First-principles data

Formula; Case; Functional; Remark; Energy of the heaped or upright form less the flat-lying form [eV]
4-atom Pt nucleus on a Co(0001) substrate; before reaction with the surface; RPBE; "the same calculation in r2SCAN+rVV10 missed its lab check; a larger cell may hold a lower, longer shape"; 1.05
a 6-atom Al cluster on a free monolayer of MoS2, with one top S in 16 missing; unreacted with the surface; r2SCAN+rVV10; "this method missed its lab check; the flat form isn't level"; -0.34
Ta_5 cluster on the bare TiN(111) surface with Ti as the outermost layer; before reaction with the surface; RPBE; "the same calculation in r2SCAN+rVV10 missed its lab check; the slab's magnetism may be an artefact"; 0.86
W_4/α-Al₂O₃(0001) (fluorinated surface, 15.3 bridging F nm⁻²); before reaction with the surface; HSE06+D3(BJ)//r2SCAN+rVV10; "the same calculation in r2SCAN+rVV10 missed its lab check; the flat form isn't level"; -0.22
Rh cluster with 4 atoms on θ-TaN(0001), the next N sites being fully occupied by NH; before reaction with the surface; GGA-PBEsol; "the same calculation in r2SCAN+rVV10 missed its lab check; a lower flat form between the capping groups may have been missed; rests on an intact structure that is metastable against reacting with the surface; an idealized termination"; -1.74
MgO(100)-supported Rh_6 cluster (bare support); before reaction with the surface; GGA-PBEsol; "the same calculation in r2SCAN+rVV10 missed its lab check; the program warned about an electronic state"; -2.47
a 6-atom Ag cluster on Ru(0001), with a quarter layer of O in hcp hollows (2×2); unreacted with the surface; GGA-PBEsol; "the same calculation in r2SCAN+rVV10 missed its lab check; a larger cell may hold a lower, longer shape"; 0.20
4-atom W nucleus on a Cu(111) substrate; before reaction with the surface; RPBE; "the same calculation in r2SCAN+rVV10 missed its lab check; rests on an intact structure that is metastable against reacting with the surface"; 0.49
graphene with an adsorbed Re_6 cluster; before reaction with the surface; r2SCAN+rVV10; this method missed its lab check; -3.97
4-atom Cu cluster on α-cristobalite SiO₂(101) at 4.9 Cl nm⁻²; before reaction with the surface; r2SCAN+rVV10; "this method missed its lab check; rests on an intact structure that is metastable against reacting with the surface; the flat form isn't level"; 0.27
ZrN(100)-supported Ti_5 cluster (bare support); before reaction with the surface; GGA-PBEsol; the same calculation in r2SCAN+rVV10 missed its lab check; -0.14
4-atom Re nucleus on a W(110) substrate; before reaction with the surface; RPBE; the same calculation in r2SCAN+rVV10 missed its lab check; 2.08